Simulation summary

Formula; Case; Method; Remark; Isotropic ²⁹Si hyperfine coupling a [MHz]; Axial ²⁹Si hyperfine coupling b (A∥ = a + 2b) [MHz]
c-Si; Sc at an interstitial site, charge 0, spin 3/2, about Td symmetry, nucleus: Si with 4 Si at 2.34 to 2.35 Å, 4.54 Å from the atom with the most spin, mean of 12 alike; PBEsol on HSE06 geometries; "the ground state is unsure; sensitive to the k-mesh; the isotropic part lacks core polarization"; -9.22; -0.06
beta-Si3N4; vacant N site adjacent to a P substitutional on Si, charge -1, spin 1/2, on the N site with 3 Si at a mean 1.74 Å, about C1 symmetry, nucleus: Si with 4 N at 1.72 to 1.74 Å, 5.4 Å from the atom with the most spin; r2SCAN on HSE06 geometries; "this charge is never the stable one; the isotropic part lacks core polarization"; -32.4; -1.68